First-principles data

Within PBEsol ΔSCF on r2SCAN+rVV10 geometries, a surface Hf atom (bonded to 5 O and N, and to N of the adsorbate; 1.1 Å below the adsorbate-free surface's top heavy atom) beside intact adsorbed Hf(NMe2)4 on monoclinic HfO₂(001) after amination, with bridge-bonded NH₂ at 3.8 nm⁻² and bridge-bonded OH at 3.8 nm⁻² (coverage = 0.95/nm2) (remark: its lab check passed, but had no case like this; the surface is metastable, as it has a lower form; its calibration, in a metal, may not carry over; at best metastable, as a reacted form is lower; less sure, as electrons probably drifted into a level that the hole pulls down; less sure for a transition metal in a compound) is found to have a BE(Hf 4f7/2) relative to E_vac of the surface prior to adsorption (single-line experimental calibration) of 20.30 eV.